{"formula": "rhombohedral Ti2AlC (titanium aluminum carbide)", "sg": "#160", "xc": "rev-vdW-DF2", "formation energy per atom [eV atom⁻¹]": -0.76}